PBEsol run on BaBiO3 in Pm-3m, initialized in Pm-3m symmetry finished: DOS near E_F (about ±0.2 eV) = 0.162 states/eV per atom, energy difference ΔE with respect to the Fm-3m phase = 0.54 meV per atom